DFT results

an unsaturated bond on a Ga atom bonded to three N atoms, close to the interface of Si3N4 on the polar faces of GaN (0.6 Å into the GaN from interface 1, the Ga face, (0001), of GaN against Si3N4, total charge 0, reaction: among the atoms of Ga-H + HF, a step that breaks Ga-H, Ga-F, Si-F and N-H and forms Ga-F and H-H) was studied in r2SCAN meta-GGA (remark: one path at one site in one model; a more direct path may be much lower; not checked against measurements), where its forward barrier equals 1.53 eV and its reverse barrier equals 1.08 eV.

Within r2SCAN meta-GGA, an H atom (of a hydroxyl; nearest O at 0.992 and 1.68 Å; its O has Ga at 1.85 Å (which has 4 O), In at 2.18 Å (5 O)) at interstitial H (charge -1; as a hydroxyl; nearest metals Ga at 2.5 Å, In at 2.6 Å, Zn at 2.8 Å, In at 3.0 Å and In at 3.1 Å) in low-density amorphous structure of InGaZnO4 at 5.24 grams per cubic centimetre (remark: such values missed their lab check, which had only other elements; a learned potential made the glass; metals trap two of the electrons, and in HSE06 such forms are almost never as stable as charge +1) is found to have a quadrupole coupling C_Q of ²H of 0.211 MHz and a field-gradient asymmetry η of 0.10.

Within HSE06 on r²SCAN+rVV10 geometries, layered hexagonal (held flat) AlN with Ga on 50% of the cation sites (stress-free, one quasi-random Al24Ga24N48 cell) (remark: not checked against measurements) is found to have a highest filled level relative to the wurtzite phase's (aligned at the anions) of 0.89 eV and a lowest empty level relative to the wurtzite phase's (aligned at the anions) of 0.14 eV.

An O atom (bonded to 2 Ga and 2 Zn; 3.54 Å from the defect) at interstitial H (charge +1; as a hydroxyl; nearest metals Zn at 2.5 Å, Zn at 2.5 Å, Zn at 2.5 Å, In at 2.6 Å and Zn at 3.1 Å) in In-Ga-Zn oxide (amorphous, 1:3:6 metal atomic ratio) was studied in r2SCAN meta-GGA (remark: not checked against measurements; a learned potential made the glass; without the cell's charged background, about 0.2 eV higher per unit of positive charge; with the core hole its sign may differ), where its initial-state O 1s binding-energy shift (relative to its element's mean in the defect-free film) equals 0.50 eV and its initial-state O 1s binding-energy shift (relative to the same atom without the defect) equals -0.02 eV.

The reaction O-H* + Hf(NO3)4 → O-Hf(NO3)3* + HNO3 at a full inhibitor layer of bis(dimethylamino)dimethylsilane (bound by SiMe2(NMe2)2 + H* → SiC4H12N* + C2H7N; 2.1 per nm²) on amorphous SiO2 with 4.1 OH per nm² (1.45 nm² cell) was studied in r²SCAN+rVV10 (remark: not checked against measurements; one patch of a glass that a learned potential made; the slab has a lower form), where its reaction energy (from the separated reactants to the separated products) equals 0.72 eV.

CaMgPb [Pnma, no. 62] (r2SCAN structure, axes b < a < c) was studied in r²SCAN+SOC (remark: its Fermi surface is small, so slight doping could change this greatly), where its mean Fermi velocity equals 3.03 ×10⁵ m/s.

Within HSE06 on r²SCAN geometries, a Zn atom (with a share of the trapped electrons; neighbours O at 1.93, 1.95 and 2.08 Å; nearest metal Zn at 2.44 Å; 1.69 Å from the defect) at an O vacancy holding one H (charge -1; as H on metal; the missing O was bonded to 4 Zn; nearest metals Zn at 1.3 Å, Zn at 1.7 Å, Zn at 1.7 Å, Zn at 2.8 Å and In at 3.3 Å) in amorphous In-Zn oxide (In:Zn = 1:3) (remark: such values missed their lab check; a learned potential made the glass; it may ionize in a larger cell; metals trap two of the electrons, and in HSE06 such forms are almost never as stable as charge +1; includes a lasting rearrangement of the glass; the sign means little, as η is near 1) is found to have a quadrupole coupling C_Q of ⁶⁷Zn of 25.6 MHz and a field-gradient asymmetry η of 0.92.

A Zn atom (bonded to 4 O at 1.92 to 2.00 Å) in In-Ga-Zn oxide (amorphous, 5:1:3 metal atomic ratio) (defect-free, quenched sample 3) was studied in LAK on r²SCAN geometries (remark: such values missed their lab check; a learned potential made the glass), where its quadrupole coupling C_Q of ⁶⁷Zn equals 16.5 MHz.

a single Ge atom adsorbed on clean TiN(100) was studied in r²SCAN+rVV10, where its distance to the nearest N atom (at its lowest site) equals 1.94 Å, its height above the clean surface's outermost atom (at its lowest site) equals 1.78 Å, its Bader charge (at its lowest site) equals -0.25 e and its magnitude of its Hirshfeld spin moment (at its lowest site) equals 0.00 μB.

Within HSE06 on r²SCAN geometries, an O atom (bonded to 1 In and 2 Ga; 2.18 Å from the defect) at interstitial H (charge +1; as a hydroxyl; nearest metals Ga at 2.4 Å, Zn at 2.5 Å, Ga at 2.9 Å, In at 3.0 Å and In at 3.0 Å) in In-Ga-Zn oxide (amorphous, 1:3:2 metal atomic ratio) (remark: such values missed their lab check; a learned potential made the glass) is found to have a quadrupole coupling C_Q of ¹⁷O of 5.00 MHz.

Within harmonic transition-state theory on RPBE//rev-vdW-DF2, the reaction RhF6* + Si* → RhF5* + SiF* on Si-terminated MnP-type RhSi(011) (axes b < a < c) (remark: the path may rise further; only an estimate, as no saddle converged) is found to have a log10 of the backward rate constant in s⁻¹ (300 °C, per site at unit coverages) of -6.6.

the reaction RuO4(g) + 2 N2H4(g) → Ru(s) + 2 N2(g) + 4 H2O(g) was studied in RPBE//rev-vdW-DF2 (remark: this method missed its lab check, putting depositions too far uphill), where its electronic reaction energy equals -6.79 eV, its reaction free energy with each gas at 1 bar (200 °C) equals -9.16 eV, its reaction free energy with each gas at 1 bar (300 °C) equals -9.61 eV and its reaction free energy with each gas at 1 bar (400 °C) equals -10.06 eV.

(Y, F) co-substituted perovskite SrHfO3 (1 Y on Hf sites and 1 F on O sites per 8 formula units) (lowest arrangement found, stress-free, space group P1, pseudocubic axes a ≤ b ≤ c, single domain at 0 K and fixed strain) was studied in r²SCAN+rVV10 with PBEsol's Born charges and ε∞ (remark: this method missed its lab check), where its lowest principal static permittivity equals 23.9, its middle principal static permittivity equals 25.7 and its highest principal static permittivity equals 30.4.

Within optB88-vdW//rev-vdW-DF2, SiBrI2* dissociation into SiBrI* and I* on the Si-terminated C49-TiSi2(021) surface (a < c < b) (remark: not checked against measurements; the surface itself rearranges; an adsorbate has partly split) is found to have a reaction energy (each species adsorbed separately) of -0.55 eV.

Al(N(CH3)2)(CH3) adsorbed on Mo(110) was studied in rev-vdW-DF2, where its net Bader charge on the adsorbate equals 0.06 e, its work function change on adsorption (one adsorbate per 1.12 nm²) equals -0.54 eV and its highest harmonic wavenumber of the adsorbate equals 3025 cm-1.

The ligand transfer F* + SiCl4 → Cl* + SiFCl3, which hands Cl to a top Hf atom (originally bonded to 5 F and 3 O; already with 1 Cl in place of as many F) on fluorinated monoclinic HfO2(-111), with 18.3 F per nm² (1.31 nm² cell) was studied in HSE06-D3(BJ)//r²SCAN+rVV10 (remark: r2SCAN+rVV10 missed its lab check on barriers; a higher saddle may lie on the way; the starting surface has a lower form; the surface is metastable, as it has a lower form), where its activation barrier (from the adsorbed state) equals 1.24 eV, its transition-state energy (relative to the separated reactants) equals 0.65 eV, its reverse barrier (from the adsorbed products) equals 0.52 eV and its overall barrier (largest rise from any state to a later one, desorption included) equals 1.65 eV.

Within r²SCAN on HSE06 geometries, In on Al's site in alpha-Al2O3 [R-3c] (charge +1, spin 1/2, about C1 symmetry, nucleus: Al with 6 O at 1.82 to 2.00 Å, 1.86 Å from the atom with the most spin) is found to have a quadrupole coupling eQVzz/h of ²⁷Al of -3.00 MHz and a net spin on the atom (in its Voronoi cell) of -0.007 electrons.

Within RPBE//r²SCAN+rVV10, the reaction 1/2 Cl2(g) → Cl(surface) on initially bare NiAl(110), after adsorbing 13.0 Cl per nm² (0.92 nm² cell) (remark: r2SCAN+rVV10 missed its lab check; a rebuilt layer, which a real surface needn't reach) is found to have a mean reaction energy (from zero up to this coverage) of -1.49 eV and a mean reaction energy (from 8.7 per nm² up to this coverage) of -1.45 eV.

the gas-phase reaction Y(Me-amd)3 + H2O → Y(OH)(Me-amd)2 + HMe-amd (Me-amd: N,N'-dimethylacetamidinato) was studied in transition-state theory on ωB97M-V//PBE0-D3(BJ) (remark: not checked against measurements; the saddle lies below the separated products; the reactants first form a complex; the barrier from the reactants' complex may be much higher), where its log10 of the rate per molecule in s⁻¹ under 100 Pa of the co-reactant (200 °C) equals 6.7, its log10 of the rate per molecule in s⁻¹ under 100 Pa of the co-reactant (300 °C) equals 6.5 and its log10 of the rate per molecule in s⁻¹ under 100 Pa of the co-reactant (400 °C) equals 5.8.

Within r²SCAN+rVV10, clean c-TaN(100) substrate, distorted, after WOCl4 adsorption (coverage 0.65 per nm², intact) (remark: partly dissociated, with a bond stretched by over 18%; distant slab atoms move, so it may depend on the cell's size; the thin slab distorts; the surface is metastable, as it has a lower form) is found to have a shortest bond from adsorbate W to surface Ta of 2.73 Å, a shortest bond from adsorbate Cl to surface Ta of 2.42 Å, a shortest bond from adsorbate W to surface N of 2.18 Å, a shortest bond from adsorbate O to surface Ta of 1.83 Å, a largest change in W-O bond length on adsorption of 0.388 Å and a largest change in W-Cl bond length on adsorption of 0.217 Å.

Within r²SCAN+rVV10, a free-standing (100) slab of polar orthorhombic (Pca21) ZrO2 with 6 cation layers (polar axis c, with 1 H2O taken up on each face per 26 Å² cell) (remark: not checked against measurements; sensitive to the arrangement of H; the k-mesh can miss a band edge) is found to have an electron affinity (from the bulk band edge, mean of both faces) of 2.79 eV.

Within optB88-vdW//r²SCAN+rVV10, the reaction Ru(EtCp)2 → C14H17Ru* + H* (by C-H scission; Ru(EtCp)2 = bis(ethylcyclopentadienyl)ruthenium) at a full inhibitor layer of butanethiol (bound by BuSH → C4H9* + S* + ½ H2; 2.7 per nm²) on clean W(110) (1.48 nm² cell) (remark: not checked against measurements; an unconfirmed saddle; the inhibitors move aside, over an unknown barrier) is found to have a transition-state energy (relative to the separated reactants) of 0.45 eV, an activation barrier (from the adsorbed state) of 1.57 eV and a shift of the transition-state energy by the inhibitor (inhibited less uninhibited surface, each at its best site) of 3.57 eV.

the aqueous speciation reaction [GeCl3(OH)] + H2O = [GeCl3(OH)2]^- + H^+ was studied in ωB97M-V/SMD//B3LYP-D4 with 12 explicit outer waters (remark: this method missed its lab check; the method's mean absolute error on like measurements is 1.6 log units; a structure keeps a stray imaginary mode), where its pKa at 25 °C equals -2.4 and its standard Gibbs energy of reaction at 25 °C equals -13.6 kJ/mol.

AlMe3 adsorbed on GaN(0001), with OH on three in four of the top Ga atoms and H2O on the rest (coverage 0.95 per nm², intact) was studied in HSE06-D3//r²SCAN+rVV10 (remark: not checked against measurements; the slab has an unscreened polarization field; counts from the monomer, though the vapour can be largely dimers; the surface is metastable, as it has a lower form; at best metastable, as a reacted form is lower in r2SCAN+rVV10), where its adsorption energy (negative if bound) equals -1.37 eV.